{"compound": "Al4B6O15", "space_group": "R3", "method": "r2SCAN+rVV10", "net spin moment [Bohr magnetons per atom]": 0.00}
{"compound": "Be15MoS16", "space_group": "I-42m", "method": "r2SCAN", "remark": "the magnetic order is undecided", "net spin moment [Bohr magnetons per atom]": 0.12}
{"compound": "K2TcBr4Cl2", "space_group": "I4/mmm", "method": "r2SCAN+rVV10", "net spin moment [Bohr magnetons per atom]": 0.00}
{"compound": "Rb2Pd(BrO3)6", "space_group": "R-3", "method": "r2SCAN", "net spin moment [Bohr magnetons per atom]": 0.00}
{"compound": "YTl2", "space_group": "Cmmm", "method": "r2SCAN", "net spin moment [Bohr magnetons per atom]": 0.00}
{"compound": "spinel CdIn2Se4", "method": "r2SCAN+rVV10", "net spin moment [Bohr magnetons per atom]": 0.00}
{"compound": "BaAg3F6", "space_group": "Cmmm", "method": "r2SCAN", "remark": "the magnetic order is undecided", "net spin moment [Bohr magnetons per atom]": 0.10}
{"compound": "CuIn7Si4F24", "space_group": "P-43m", "method": "PBE0", "net spin moment [Bohr magnetons per atom]": 0.00}
{"compound": "Sn5(BF4)F9", "space_group": "P2_1/c", "method": "r2SCAN+rVV10", "net spin moment [Bohr magnetons per atom]": 0.00}
{"compound": "Y2V2O7", "space_group": "Fd-3m", "method": "r2SCAN+U", "net spin moment [Bohr magnetons per atom]": 0.18}
{"compound": "Ca5Pd2", "space_group": "C2/c", "method": "r2SCAN", "net spin moment [Bohr magnetons per atom]": 0.00}
{"compound": "Ca3Al2O6", "space_group": "P2_1", "method": "r2SCAN", "net spin moment [Bohr magnetons per atom]": 0.00}
{"compound": "CF4", "space_group": "C2/c", "method": "r2SCAN+rVV10", "net spin moment [Bohr magnetons per atom]": 0.00}
{"compound": "LiNiSnO4", "space_group": "Imma", "method": "r2SCAN+U", "net spin moment [Bohr magnetons per atom]": 0.14}
{"compound": "Ti3ON", "space_group": "Imm2", "method": "r2SCAN", "net spin moment [Bohr magnetons per atom]": 0.00}
{"compound": "SrZnB2O5", "space_group": "C2", "method": "HSE06", "net spin moment [Bohr magnetons per atom]": 0.00}